Computed values

CdC<sub>2</sub>H<sub>3</sub>PO<sub>3</sub>·H<sub>2</sub>O (Pmn2<sub>1</sub>) was studied in r2SCAN+rVV10 shifted to the HSE06 gap, where its zero-frequency electronic refractive index equals 1.69, its electronic dielectric constant equals 2.84, its refractive index at 589 nm equals 1.71, its birefringence in the long-wavelength limit equals 0.125, its birefringence (λ = 589 nm) equals 0.137 and its Abbe value equals 43.
Within r²SCAN, Bi<sub>2</sub>RhSc<sub>6</sub> (P-62m) is found to have a colour parameter L* of 68, a colour parameter a* of 5, a CIE b* of -4 and a CIELAB chroma C* of 6.